First-principles data

compound & symmetry & system & functional & dNN(Si–Al) at q = -1 [Å] & Si dopant offset from the lattice site at q = -1 [Å] \\
\hline
wurtzite AlN & P63mc, hexagonal & Si_N & r2SCAN meta-GGA & 2.18 & 0.01 \\